{"formula": "orthorhombic K3Pt2O4", "sg": "Cmcm", "case": "neutral K vacancy defect (VK) (6-fold site), 36-atom simulation cell, with respect to the elemental phases", "xc": "r2SCAN", "defect formation energy [eV]": 2.77}
{"formula": "tetragonal Pd4Cu3As", "sg": "I4/mmm", "case": "neutral Pd antisite on the Cu site (PdCu) (next to 1 As, 5 Cu and 8 Pd), 32-atom simulation cell, with respect to the elemental phases", "xc": "SevenNet-l3i5 (machine-learned potential)", "defect formation energy [eV]": 0.16}
{"formula": "monoclinic ordered Ga0.5Al0.5As0.25Sb0.75", "sg": "Cm", "case": "neutral Al antisite on the Ga site (AlGa) (site 4 of 4), 48-atom simulation cell, with respect to the elemental phases", "xc": "r²SCAN+SOC", "remark": "doubtful: it includes the strain energy of another functional's geometry", "defect formation energy [eV]": -0.06}
{"formula": "rhombohedral Al7P6As", "sg": "R3m", "case": "neutral Al vacancy defect (VAl) (site 2 of 7), 56-atom simulation cell, with respect to the elemental phases", "xc": "r2SCAN", "defect formation energy [eV]": 5.15}
{"formula": "trigonal La2Pd3NiGa2", "sg": "P3m1", "case": "neutral native Pd interstitial (Pd_{i}), 32-atom simulation cell, with respect to the elemental phases", "xc": "r2SCAN", "remark": "doubtful: a label or description may not fit the structure that was computed", "defect formation energy [eV]": -0.36}
{"formula": "orthorhombic Cs2PdH2", "sg": "Pnnm", "case": "neutral Cs vacancy defect (VCs), 30-atom simulation cell, with respect to the elemental phases", "xc": "r2SCAN", "defect formation energy [eV]": 2.64}
{"formula": "cubic UCu5", "sg": "F-43m", "case": "neutral Cu antisite on the U site (CuU), 24-atom simulation cell, U-rich chemical potentials", "xc": "PBEsol", "defect formation energy [eV]": -0.47}
{"formula": "LaScAl2", "sg": "Fm-3m", "case": "neutral Sc-on-La antisite, 64-atom cell, from the pure elements", "xc": "r²SCAN-L", "remark": "doubtful: it includes the strain energy of another functional's geometry", "defect formation energy [eV]": 0.08}
{"formula": "tetragonal SrRh4Si3", "sg": "P4/mmm", "case": "neutral Si antisite on the Rh site (SiRh), 32-atom simulation cell, with respect to the elemental phases", "xc": "rev-vdW-DF2", "remark": "doubtful: it includes the strain energy of another functional's geometry", "defect formation energy [eV]": 1.35}
{"formula": "tetragonal MnCoPd6", "sg": "P4/mmm", "case": "neutral Pd vacancy defect (VPd) (next to 4 Co and 8 Pd), 32-atom simulation cell, with respect to the elemental phases", "xc": "PBEsol", "defect formation energy [eV]": 1.55}
{"formula": "rhombohedral TaWS2Se2", "sg": "R3m", "case": "neutral W vacancy defect (VW), 24-atom simulation cell, with respect to the elemental phases", "xc": "BEEF-vdW", "remark": "doubtful: it includes the strain energy of another functional's geometry", "defect formation energy [eV]": 4.76}
{"formula": "tetragonal Sr2CaPd3Sb4", "sg": "P-4m2", "case": "neutral Sb antisite on the Pd site (SbPd) (5-fold site), 30-atom simulation cell, with respect to the elemental phases", "xc": "r2SCAN", "defect formation energy [eV]": 2.29}